Computed values

With PBEsol, we obtain for Cd3Mg3SSe5 (P3m1) (remark: doubtful) a mean electronic relative permittivity of 5.876 and a long-wavelength refractive index (mean over directions) of 2.424.
With PBEsol, we obtain for LiVSe2 (R3m) (remark: doubtful) a mean electronic relative permittivity of 16.65 and a long-wavelength refractive index (mean over directions) of 4.080.